DFT results

PBEsol on HSE06 geometries run on baddeleyite (zirconium dioxide), Al_Zr-Ge_Zr associate, charge 0, spin 1/2, about C1 symmetry, nucleus: Zr with 7 O at 2.03 to 2.29 Å, 2.21 Å from the atom with the most spin (remark: a lower, rearranged state exists; the isotropic part lacks core polarization) finished: anisotropic component (A∥ − A_iso)/2 of the ⁹¹Zr hyperfine tensor = -0.97 MHz
HSE06 run on HZO [Pc], C_O-W_Hf associate, polar orthorhombic phase, Hf and Zr in alternate (001) planes, charge -1, spin 1/2, on the O site with 1 Hf and 2 Zr at a mean 2.11 Å, about C1 symmetry, nucleus: Zr with 6 O at 2.10 to 2.28 Å and 1 C at 2.15 Å, 3.53 Å from the atom with the most spin (remark: hardly checked against measurements for such a metal; the isotropic part lacks core polarization) finished: anisotropic component (A∥ − A_iso)/2 of the ⁹¹Zr hyperfine tensor = 0.97 MHz
HSE06 run on baddeleyite-type hafnia, Zr_Hf-O_i associate, charge -1, spin 1/2, about C1 symmetry, nucleus: Zr with 8 O at 2.06 to 2.38 Å, part of the defect, 2.35 Å from the atom with the most spin (remark: this charge is never the stable one; the isotropic part lacks core polarization) finished: anisotropic component (A∥ − A_iso)/2 of the ⁹¹Zr hyperfine tensor = -0.43 MHz
PBEsol on HSE06 geometries run on zircon (ZrSiO4), F_O-V_O associate, charge 0, spin 1/2, about Cs symmetry, nucleus: Zr with 6 O at 2.11 to 2.27 Å and 1 F at 2.28 Å, 3.07 Å from the atom with the most spin (remark: hardly checked against measurements for such a metal; this charge is never the stable one; the orbital term is left out, and may be large; the isotropic part lacks core polarization) finished: anisotropic component (A∥ − A_iso)/2 of the ⁹¹Zr hyperfine tensor = -11.8 MHz
r2SCAN on HSE06 geometries run on alpha-quartz silicon dioxide [P3_221], S_O-Zr_Si associate, charge -1, spin 1/2, about C1 symmetry, nucleus: Zr with 3 O at 1.97 to 2.00 Å and 1 S at 2.47 Å, part of the defect and with the most spin (remark: hardly checked against measurements for such a metal; the orbital term is left out, and may be large; the isotropic part lacks core polarization; in a test radical the isotropic part was over 25% off the all-electron value) finished: anisotropic component (A∥ − A_iso)/2 of the ⁹¹Zr hyperfine tensor = -9.14 MHz
DD-PBE0 on HSE06 geometries run on wurtzite AlN [P63mc], Zr on Al's site next to interstitial N, charge +1, spin 1/2, about C1 symmetry, nucleus: Zr with 6 N at 2.03 to 2.66 Å, part of the defect, 2.06 Å from the atom with the most spin (remark: the isotropic part lacks core polarization) finished: anisotropic component (A∥ − A_iso)/2 of the ⁹¹Zr hyperfine tensor = -2.43 MHz